{"formula": "Ta3Ge4Si2", "sg": "C222", "xc": "PBE", "remark": "doubtful: it includes the strain energy of another functional's geometry", "E_f [eV per atom]": -0.3}
{"formula": "Si1 Sn1", "sg": "P63mc, no. 186", "case": "(11-20)-oriented surface, H-capped slab of thickness 8.5 Å", "xc": "MS2", "remark": "doubtful: it includes the strain energy of another functional's geometry", "surface energy referenced to the bulk and molecular H2 [J/m^2]": 0.208}
{"formula": "TaWSi4", "sg": "Cmmm", "case": "Ti substituting for Ta, 1 in 6", "xc": "PBEsol", "ΔE_sub [eV]": -0.2}
{"formula": "As1 Ca1 Fe2 P1", "sg": "I4mm, no. 107", "case": "(100)-oriented surface, d_slab = 7.7 Å", "xc": "LDA", "remark": "doubtful", "average nearest-neighbor distance ⟨dNN⟩ [angstrom]": 2.316, "slab thickness between the outermost nuclei [angstrom]": 6.021, "shortest nearest-neighbor distance [angstrom]": 2.092}
{"formula": "C3 Nb1 Ta1 Ti1", "sg": "Cm, no. 8", "case": "neutral Nb-site vacancy (V_Nb), biaxially strained by +0.75% in the (10-10) plane, cell of 24 atoms", "xc": "LDA", "average outward displacement of the defect's nearest neighbors [angstrom]": 0.042, "maximum change in position of a host atom [angstrom]": 0.060}
{"formula": "Pd1 Pt1 Si2", "sg": "Pmc21, no. 26", "case": "(010)-oriented surface, d_slab = 18.0 Å", "xc": "r²SCAN", "electron work function [eV]": 4.8}
{"formula": "Cu1 Ga3 La1", "sg": "I4mm, no. 107", "xc": "r²SCAN+SOC", "electronic density of states near the Fermi level (within about 0.4 eV) [states/eV per atom]": 0.297}
{"formula": "Ca1 Cu1 P1", "sg": "P63/mmc, no. 194", "case": "Mg replacing Cu (Mg_Cu), 1 out of 8", "xc": "PBE", "remark": "doubtful", "electronic density of states near the Fermi level (within about 0.4 eV) [states/eV per atom]": 0.228}